formula, case, theory, remark, lower limit on log10 of the uptake rate on H-terminated Si normalized to that on SiO2 at 150 °C, lower limit on log10 of the uptake rate on H-terminated Si normalized to that on SiO2 at 250 °C, lower limit on log10 of the uptake rate on H-terminated Si normalized to that on SiO2 at 350 °C, upper bound of log₁₀ of the uptake rate on hydrogen-terminated silicon relative to SiO2 at 150 °C, upper bound of log₁₀ of the uptake rate on hydrogen-terminated silicon relative to SiO2 at 250 °C, upper bound of log₁₀ of the uptake rate on hydrogen-terminated silicon relative to SiO2 at 350 °C
"Si(100)-(2×1), with one H on each dimer atom versus amorphous SiO2 with 4.1 OH per nm²", "initial uptake of HfI4 with no inhibitor, precursor at 10 Pa", transition-state theory on rev-vdW-DF2//r²SCAN+rVV10 (no better than guessing on published processes), "this method missed its lab check on sticking probabilities; first steps on ideal surfaces, not a film's selectivity; one patch of a glass that a learned potential made; the limits are for a further step that takes 1 s or no time; the reference surface relaxed to a lower form; the slab has a lower form; this approach missed its lab check on selectivity", -20.3, -17.4, -15.3, -12.4, -11.1, -10.0